PBE gives B2 FeCo in Pm-3m an electronic density of states near the Fermi level (within about 0.2 eV) of 0.592 states/eV per atom, an avg. Fermi velocity vF of 4.477 10⁵ m/s, a spin polarization around the Fermi energy of -49.38 % and a largest local spin magnetic moment μ_spin of 2.821 μB. In the lab, FeCo (Pm-3m) shows an ordered moment of 2.9 μB (for Fe, ordered alloy, neutron diffraction and magnetometer). LDA gives a freestanding sheet of GeSe₂Sn (remark: doubtful) an electron affinity χ of 3.51 eV. r2SCAN gives Ge₂SiSn in Pm (biaxially strained by -1.5% in the (100) plane) a cell length a of 7.210 Å, a lattice parameter b of 4.060 Å, a c-axis length of 9.960 Å, a mass per unit volume of 4.991 g/cm3, a mean nearest-neighbour (NN) spacing of 2.440 Å and a minimum first-shell distance around Sn of 2.559 Å. PBEsol gives As₃B₄Sb in Cm (biaxially strained by -1% in the (001) plane) a largest B–ligand distance in the first coordination shell of 2.228 Å and a (001) out-of-plane strain of 0.438 %. PBE gives PtCo3GeSi3 in Pm (+2.4% biaxial strain in the (001) plane, other dimensions held) a D(EF) of 0.380 states/eV per atom, a ΔE vs. the undeformed cell of 18.22 meV/atom and a direction-averaged in-plane stress σip (positive for tension) of 8.793 GPa. MEAM (force field) gives FePd in R3̄m an average volume per atom of 13.7 Å^3/atom. PBE gives MoN₄Nb₂Zr in Cm (biaxially strained by +3% in the (100) plane) a computed VBM–CBM gap of 0.00 eV. GLLB-SC predicts that orthorhombic Se₂Si (biaxially strained by -1.5% in the (100) plane) has a computed lowest direct band-gap energy E_dir of 3.398 eV. LDA predicts that AlFe₂Si in Fm3̄m has an average volume per atom of 10.4 Å^3/atom. PBE+D3 predicts that Cd₄Se₅Zn in Imm2 has an average volume per atom of 27.5 Å^3/atom. LDA gives Sr2PbHfO6 in Fm-3m an enthalpy of formation of -2.89 eV per atom. r²SCAN+rVV10 predicts that HfS₂Se₂Sn in P2/m has a computed VBM–CBM gap of 0.00 eV.